DFT results

1. Sc2Pd3Ge2 (C2/m): DFT-r2SCAN bulk modulus 124 GPa